DFT results

compound	space group	case	functional	remark	result
MgZn$_2$Se$_3$	Cc	Zn vacancy, site at 0.0 0.25 0.5, multiplicity 4, Wyckoff letter a	r2SCAN with HSE06 band edges	-	300 K emission peak width (FWHM) for capture of a CBM electron by the -1 charge state 0.36 eV
LaTa$_3$O$_9$	C2/m	Ta on the La site, under the most favorable growth conditions for the defect	r2SCAN with HSE06 band edges	further charges may be stable	formation energy in the +2 charge state with the Fermi level at the valence band maximum -4.23 eV; formation energy in the +1 charge state with the Fermi level at the valence band maximum -1.32 eV
Ga3O3(PO4)	R3m	-	DFT-r2SCAN	-	calculated band gap E$_g$ 4.21 eV
diamond cubic Si	Fd$\bar{3}$m	As–vacancy pair	DFT-HSE06	-	total magnetic moment in charge state +1 0 μB; total magnetic moment in charge state 0 1 μB
HgCd$_2$O$_3$	R$\bar{3}$m	Hg vacancy	DFT-HSE06	further charges may be stable	(2+/+) level relative to the valence band maximum 0.16 eV; (2+/+) level's depth below the conduction band minimum 1.16 eV
BiIn3Te2	I4/mmm	(101) surface, ending in half a plane of In over Te, In and Bi	r2SCAN+rVV10	-	WF 4.39 eV
InGa$_2$Te$_3$	C2/m	interstitial H atom	r2SCAN+rVV10 with HSE06 band edges	-	(+/−) level relative to the valence band maximum 0.92 eV; (+/−) level's depth below the conduction band minimum 0.70 eV
Cd$_2$ZnTe$_3$	Cc	Li dopant on a Zn site	DD-RSH-CAM	-	(0/−) level relative to the valence band maximum 0.05 eV; (0/−) level's depth below the conduction band minimum 2.13 eV
CsAs$_2$Se$_3$	Pnma	F dopant on a Se site, Wyckoff 8d, x = 0.12, y = 0.51, z = 0.34	r2SCAN+rVV10 with HSE06 band edges	-	zero-phonon line (ZPL) for hole capture at q = 0 1.30 eV; Franck–Condon shift for hole capture at charge 0 0.77 eV; average phonon energy for hole capture in charge state 0 13 meV; HR factor S, lower limit (h⁺ capture, charge state 0) 60.2; classical barrier for nonradiative hole capture in charge state 0 0.09 eV; photoluminescence peak energy for radiative recombination of a valence-band hole with the defect in charge state 0 0.52 eV
ZnAlPSe	R3m	P vacancy	DD-RSH-CAM	further charges may be stable	(3+/+) level relative to the valence band maximum 0.90 eV; (3+/+) level's depth below the conduction band minimum 2.31 eV; (+/0) level relative to the valence band maximum 1.79 eV; (+/0) level's depth below the conduction band minimum 1.43 eV; (0/−) level relative to the valence band maximum 1.88 eV; (0/−) level's depth below the conduction band minimum 1.33 eV
NdBi$_2$O$_4$Br	P4/mmm	Sn dopant on a Bi site	r2SCAN with HSE06 band edges	-	luminescence band width at room temperature for capture of a hole by the defect with charge -1 0.53 eV
KAuSe	Cmcm	N on Se's site	r2SCAN+rVV10 with HSE06 band edges	-	number of unpaired electrons in the 0 charge state 1; number of unpaired electrons in the -1 charge state 0.00
orthopyroxene MgGeO$_3$	-	Al dopant on a Mg site, Wyckoff 8c, x = 0.15, y = 0.12, z = 0.16, in the chemical potential limit that most favors the defect	r2SCAN with HSE06 band edges	further charges may be stable	ΔH$_f$ (E$_F$ = E$_{VBM}$ + E$_g$/2) -0.53 eV
Sr$_3$Ag$_2$Zn$_9$	Immm	neutral Zn vacancy, 8l site at (0, 0.29, 0.13), under Zn-rich conditions	DFT-r2SCAN	-	formation enthalpy 0.78 eV
ZnSe$_{0.111}$Te$_{0.889}$	F$\bar{4}$3m	randomly mixed alloy	r2SCAN+rVV10	-	mean atomic volume 27.4 Å³ per atom
(311)-oriented half-Heusler TaCoSn surface	-	terminated by Co over Ta, from the bulk band edges	DFT-HSE06	-	ionization energy 4.57 eV
pyrite-type PtN$_2$	-	interstitial H atom	r2SCAN with HSE06 band edges	-	(+/0) level relative to the valence band maximum 1.29 eV; (+/0) level's depth below the conduction band minimum 1.16 eV; (0/−) level relative to the valence band maximum 1.92 eV; (0/−) level's depth below the conduction band minimum 0.53 eV
M'-YTaO4	P2/c	Ti on Ta's site	r2SCAN with HSE06 band edges	further charges may be stable	300 K emission peak width (FWHM) for capture of a CBM electron by the 0 charge state 0.65 eV
(101)-oriented SrCu$_2$O$_4$ surface	I4$_1$/a	terminated by a half layer of Cu over Sr	DFT-r2SCAN	-	surface energy γ 1.37 J m-2
ordered Ga$_{0.25}$Al$_{0.75}$N	P$\bar{4}$3m	N on the Ga site	r2SCAN with HSE06 band edges	-	zero-phonon transition energy for electron capture by the q = +1 defect 2.42 eV; reorganisation energy λ for electron capture by a centre of charge +1 1.10 eV; average phonon energy ⟨ħω⟩ for electron trapping at a defect of charge +1 54 meV; lower-bound Huang-Rhys factor for capture of an electron by the defect with charge +1 20.5; classical barrier height E$_b$ for radiationless electron capture at defect charge +1 0.39 eV; free-to-bound emission peak (radiative electron capture, initial q = +1) 1.32 eV
C$_8$H$_6$CaO$_5$	P2$_1$/c	-	r2SCAN+rVV10	-	monolayer thickness excluding van der Waals radii 13.07 Å; center-to-center distance between adjacent layers in the bulk 10.95 Å; d$_{min}$ (interlayer, atom to atom) 2.16 Å
(01$\bar{1}$3)-oriented 1T-VSe$_2$ surface	-	terminated by Se over V	r2SCAN+rVV10	-	Se surface-atom displacement along the outward normal, referenced to the slab center -0.04 Å
MgNiIr	Imma	(101) surface, ending in half a plane of Ni over Mg	DFT-r2SCAN	-	surface energy γ 1.80 J m-2
Li$_3$AlN$_2$	Ia$\bar{3}$	Fe dopant on a Li site	r2SCAN with HSE06 band edges	-	(2+/+) level relative to the valence band maximum 1.45 eV; (2+/+) level's depth below the conduction band minimum 2.70 eV; (+/0) level relative to the valence band maximum 2.96 eV; (+/0) level's depth below the conduction band minimum 1.19 eV